| Formula | System | Functional | Remark | Interstitial O Em ∥ [-101] [eV] | Interstitial O Em ∥ [1-21] [eV] |
|---|---|---|---|---|---|
| diffusion of O along the coincidence interface between Rh(111) and N-terminated TiN(111) | matched at 16:13 surface cells, rotated by 13.9°, TiN strained by -0.4% and -0.4% | DFT-PBEsol | the same calculation in r2SCAN missed its lab check; an idealized interface; metastable, as the host can rebuild around the defect | 1.36 | 1.36 |